DFT results

1. cesium tetrathioarsenate (Cs3AsS4) in Pnma, V_As: r²SCAN+rVV10 with HSE06 band edges zero-phonon line energy E_ZPL for capture of a hole by the defect with charge -1 2.18 eV, structural relaxation energy after a defect of charge -1 captures a hole 0.60 eV, emission peak energy for radiative hole capture in charge state -1 1.58 eV, emission FWHM at room temperature for hole capture in charge state -1 0.43 eV